## the transition state of the gas-phase protolysis Ni(CH2CHCH2)Cp + HCl → NiCpCl + CH3CHCH2, singlet path
ωB97X-D3(BJ) results
bond-breaking Ni···C distance: 1.93 Å
breaking-bond Ni-C MBO: 1.63
bond-breaking H···Cl distance: 1.83 Å
breaking-bond H-Cl MBO: 0.35
length of the forming Ni–Cl bond: 3.02 Å
Mayer bond order (MBO) of the Ni–Cl bond being formed: 0.17

## gas-phase ligand exchange Ni(CH2CHCH2)Cp + Al(CH3)2Cl → NiCpCl + Al(CH2CHCH2)(CH3)2
ωB97X-D3(BJ) results
reacting Ni-C bond length in reactant 1: 1.94 Å
MBO of the reacting Ni–C bond in reactant 1: 1.96
Hirshfeld charge of Ni in the first reactant: 0.10 e
Al–Cl bond length (reacting bond, second reactant): 2.11 Å
Al-Cl Mayer BO (reacting bond, reactant 2): 1.14
net atomic charge of Al in the second reactant from Hirshfeld analysis: 0.58 e

## gaseous Ni(CO)2(OH2), name: aquadicarbonylnickel
ωB97X-D3(BJ) results
r(Ni-C) (center to ligand): 1.761 Å
r(Ni-O) (center to ligand): 2.090 Å
C-Ni-C bond angle: 122 °
angle between the Ni–C and Ni–O bonds: 119 °

## gaseous Ni(CO)2(py), name: dicarbonyl(pyridine)nickel
ωB97X-D3(BJ) results
r(Ni-C) (center to ligand): 1.769 Å
distance between the nickel and nitrogen atoms: 2.017 Å
C-Ni-C bond angle: 120 °
angle between the Ni–C and Ni–N bonds: 120 °

## the gas-phase ligand exchange NiCp2 + AlH3 → NiHCp + AlH2Cp
ωB97X-D3(BJ) results
reacting Ni-C bond length in reactant 1: 2.19 Å
MBO of the reacting Ni–C bond in reactant 1: 1.87
Hirshfeld charge of Ni in the first reactant: 0.23 e
Al–H bond length (reacting bond, second reactant): 1.59 Å
Al-H Mayer BO (reacting bond, reactant 2): 0.95
net atomic charge of Al in the second reactant from Hirshfeld analysis: 0.49 e

## transition state of the gas-phase ligand exchange Ni(CH2CHCH2)Cp + AlCl3 → Ni(CH2CHCH2)Cl + AlCpCl2, elementary reaction 1 of 2 in the spin-singlet route
ωB97X-D3(BJ) results
Ni–C separation for the bond that undergoes scission in the reaction: 2.05 Å
Mayer bond order of the Ni–C bond broken in the reaction: 1.22
Al–Cl separation for the bond that undergoes scission in the reaction: 2.15 Å
Mayer bond order of the Al–Cl bond broken in the reaction: 0.96
Ni-Cl bond distance (bond that forms during the reaction): 2.74 Å
bond order (Mayer) of the Ni–Cl bond formed on going from reactants to products: 0.21

## an intermediate of the gas-phase ligand exchange Ni(CH2CHCH2)Cp + Al(CH3)2Cl → NiCpCl + Al(CH2CHCH2)(CH3)2, singlet, with both the old and the new bonds
ωB97X-D3(BJ) results
remark: spin-contaminated
Ni–C separation for the bond that undergoes scission in the reaction: 2.08 Å
Mayer bond order of the Ni–C bond broken in the reaction: 0.92
Al–Cl separation for the bond that undergoes scission in the reaction: 2.30 Å
Mayer bond order of the Al–Cl bond broken in the reaction: 0.59
Ni-Cl bond distance (bond that forms during the reaction): 2.24 Å
bond order (Mayer) of the Ni–Cl bond formed on going from reactants to products: 0.60

## gaseous Ni(CO)3(NH3), name: amminetricarbonylnickel
ωB97X-D3(BJ) results
r(Ni-C) (center to ligand): 1.805 Å
distance between the nickel and nitrogen atoms: 2.136 Å
C-Ni-C bond angle: 112 °
angle between the Ni–C and Ni–N bonds: 107 °